Simulation summary

PBE0-D3(BJ)//ωB97X-D3(BJ) predicts that the process e⁻ + TaF<sub>5</sub>(OH<sub>2</sub>) → TaF<sub>5</sub>⁻ + H<sub>2</sub>O (DEA, gas phase) (remark: not checked against measurements) has a reaction threshold energy from thermochemistry at 0 K of -0.27 eV. r2SCAN-D4//ωB97X-D3(BJ) predicts that the gas-phase ion-pair formation e⁻ + PtMe3 → PtMe2⁺ + CH3⁻ + e⁻ (remark: not checked against measurements) has a reaction threshold energy from thermochemistry at 0 K of 9.77 eV. B2GP-PLYP-D3(BJ)//ωB97X-D3(BJ) gives the gas-phase dissociative electron attachment e⁻ + Me2SO2 → CH3SO2CH2⁻ + H (parent molecule: dimethyl sulfone) (remark: not checked against measurements) a reaction threshold energy from thermochemistry at 0 K of 2.30 eV. r2SCAN-D4//ωB97X-D3(BJ) predicts that the gas-phase electron-impact dissociative ionization e + PbF<sub>2</sub> → PbF⁺ + F + 2e (remark: not checked against measurements) has a reaction threshold energy from thermochemistry at 0 K of 12.08 eV. CCSD(T)//ωB97X-D3(BJ) gives the gas-phase dissociative electron attachment e⁻ + HfCl3 → HfCl2 + Cl⁻ (remark: not checked against measurements; spin-contaminated) a reaction threshold energy from thermochemistry at 0 K of 1.57 eV. ωB97M-V//ωB97X-D3(BJ) gives the gas-phase ion-pair formation e⁻ + MoCl5(SMe2) → MoCl4(SMe2)⁺ + Cl⁻ + e⁻ (remark: not checked against measurements) a reaction threshold energy from thermochemistry at 0 K of 6.35 eV. r2SCAN-D4//ωB97X-D3(BJ) predicts that the gas-phase dissociative ionization e⁻ + Sn(NMe2)3 → Sn(NMe2)2 + NMe2⁺ + 2 e⁻ (remark: not checked against measurements; a ground state's spin is unsure; the ion is taken intact, though it has a lower isomer) has a reaction threshold energy from thermochemistry at 0 K of 9.43 eV. r2SCAN-D4//ωB97X-D3(BJ) predicts that the process e⁻ + SiCl<sub>2</sub>(OSiH<sub>3</sub>) → SiCl<sub>2</sub>⁻ + SiH<sub>3</sub>O (DEA, gas phase) (remark: not checked against measurements) has a reaction threshold energy from thermochemistry at 0 K of 2.54 eV. B2GP-PLYP-D3(BJ)//ωB97X-D3(BJ) predicts that the gas-phase DEA pathway from TeH(CF<sub>3</sub>) to the fragment anion CF<sub>3</sub>⁻ and its neutral counterpart TeH (remark: not checked against measurements) has a reaction threshold energy from thermochemistry at 0 K of 0.42 eV. PBE0-D3(BJ)//ωB97X-D3(BJ) predicts that dissociative electron capture by gaseous TeOCl<sub>2</sub> to give TeOCl + Cl⁻ (remark: not checked against measurements) has a reaction threshold energy from thermochemistry at 0 K of -0.90 eV. PBE0-D3(BJ)//ωB97X-D3(BJ) gives the gas-phase dissociative electron attachment e⁻ + Co(NMe2)2 → Co(NMe2) + NMe2⁻ (remark: not checked against measurements; a ground state's spin is unsure; an electronic state is unsure) a reaction threshold energy from thermochemistry at 0 K of 2.55 eV. B2GP-PLYP-D3(BJ)//ωB97X-D3(BJ) gives the gas-phase dissociative ionization e⁻ + ScO(OH) → ScO + OH⁺ + 2 e⁻ (remark: not checked against measurements) a reaction threshold energy from thermochemistry at 0 K of 17.60 eV. r2SCAN-D4//ωB97X-D3(BJ) predicts that the gas-phase dissociative electron attachment e⁻ + InMe(vinyl) → InMe + C2H3⁻ (remark: not checked against measurements) has a reaction threshold energy from thermochemistry at 0 K of 0.94 eV. r2SCAN-D4//ωB97X-D3(BJ) gives the gas-phase dissociative ionization e⁻ + SiH2FI → SiH2F⁺ + I + 2 e⁻ (remark: not checked against measurements) a reaction threshold energy from thermochemistry at 0 K of 11.48 eV. B2GP-PLYP-D3(BJ)//ωB97X-D3(BJ) predicts that Cl⁺ fragment ion production via e⁻ + GaClI → GaI + Cl⁺ + 2e⁻ in the gas phase (remark: not checked against measurements) has a reaction threshold energy from thermochemistry at 0 K of 15.06 eV. r2SCAN-D4//ωB97X-D3(BJ) gives the gas-phase ion-pair formation e⁻ + BH(OtBu) → B(OtBu)⁺ (as loosely held pieces) + H⁻ + e⁻ (remark: not checked against measurements) a reaction threshold energy from thermochemistry at 0 K of 9.69 eV.